DFT results

At the transition-state theory on HSE06-D3(BJ)//r2SCAN+rVV10 level, the reaction OH* + MeSH → SMe* + H2O (MeSH = methanethiol) on a-SiO2 with an OH site density of 4.1 sites/nm² (1.45 nm² cell, gas at 10 Pa) (remark: not checked against measurements; one patch of a glass that a learned potential made; the reference surface relaxed to a lower form; the slab has a lower form) shows an E_a for desorption of the gaseous product (Arrhenius, 250 °C) of 0.27 eV and a log10 of the first-order rate constant for desorption of the gaseous product in s⁻¹ at 250 °C of 12.5.